First-principles data

Task: estimate the r2SCAN result for the Ni-Al-Sn compound Ni₃AlSn₂ (space group P4/mmm, #123) (under 2.5 GPa).
Answer: atomic volume 14.1 Å^3/atom

Task: estimate the r²SCAN+D3(BJ) result for the Ir-Cu-Al compound IrCuAl₂ (space group Cmme, #67) (uniaxial strain ∥ [010]: -1.6%).
Answer: D(E) averaged from about 0.2 eV below to about 0.2 eV above E_F 0.077 states/eV per atom, strain energy 3.422 meV per atom and uniaxial normal stress (compression negative) -5.274 GPa

Task: estimate the r2SCAN result for Ca2FeO3Cl (space group P4/nmm) (+2% biaxial strain in the (001) plane, other dimensions held).
Answer: magnetic moment 0.70 μ_B/atom

Q: What does MACE-MPA-0 (machine-learned potential) give for Fe5Co6In (space group Immm) (-0.8% biaxial strain in the (001) plane)?
A: The atomic volume is 12.1 Å^3/atom.

Task: estimate the LDA result for CeRu2As2 (space group I4/mmm).
Answer: D(E) averaged from about 0.2 eV below to about 0.2 eV above E_F 1.340 states/eV per atom, spin polarization P close to the Fermi level 24.10 % and maximum spin magnetic moment on a single atom 0.229 Bohr magnetons

Q: What does LDA give for ordered Ge₁.₅Si₁.₅C₂ (space group Imm2, #44) (remark: doubtful: it includes the strain energy of another functional's geometry)?
A: The E_form is 0.32 eV atom⁻¹.

Q: What does r2SCAN give for Co7AuIn4 (space group P-6m2)?
A: The magnetic moment is 0.97 μ_B/atom.

Q: What does OFR2 give for CrPt6Pb (space group P4/mmm)?
A: The magnetic moment is 0.37 μ_B/atom.